formula & system & method & remark & areal density of contacts from the film's Zr to the electrode's O [per nm²] & shortest length of contacts from the film's Zr to the electrode's O [Å] & mean length of contacts from the film's Zr to the electrode's O [Å] & areal density of contacts from the film's Zr to the electrode's Ru [per nm²] & shortest length of contacts from the film's Zr to the electrode's Ru [Å] & mean length of contacts from the film's Zr to the electrode's Ru [Å] \\
\hline
ferroelectric Pca2_1 Hf$_{0.5}$Zr$_{0.5}$O$_2$(001) film sandwiched between O-terminated RuO$_2$(100) electrodes under short-circuit conditions & 8 cation planes thick, ordered alloy, rutile RuO2 strained to fit the film, abrupt single-domain model, polarization counted from cubic fluorite, with 1 O added for each outermost cation at its top interface, polarized toward the top interface, at the interface that the polarization points toward & r²SCAN+rVV10 & not checked against measurements; the film reconstructed here & 1.3 & 2.24 & 2.24 & 6.3 & 3.24 & 3.52 \\